Calculated properties

Cs2ZnF5 (P4/mmm), +2% biaxial strain in the (001) plane by LDA (remark: doubtful: the average over energy may be far from the value at the Fermi level itself, and can even change the other way) -> D(E) averaged from about 0.2 eV below to about 0.2 eV above E_F 0.893 states/eV per atom
TiZrSi (I4/mmm), biaxial ε_∥ = +1.2%, (001) plane by HSE06 -> D(E) averaged from about 0.2 eV below to about 0.2 eV above E_F 0.752 states/eV per atom, strain energy E_s 4.058 meV atom⁻¹, average in-plane stress (σ_xx + σ_yy)/2 (tensile > 0) 3.092 GPa